amorphous HfO₂ with a surface OH density of 6.7 nm⁻², surface Hf atom (bonded to 6 O, and to Br of the adsorbate; 3.1 Å below the adsorbate-free surface's top heavy atom) beside reacted SiBr4 (split into Br3Si (on O) and Br (on Hf)), 0.84 nm⁻² coverage by r2SCAN+rVV10 (remark: one small patch, and a learned potential made the glass; other products may be lower) -> shortest bond length Hf-O 2.04 Å, longest bond length Hf-O 2.33 Å, bond length Hf-Br (to the adsorbate) 2.68 Å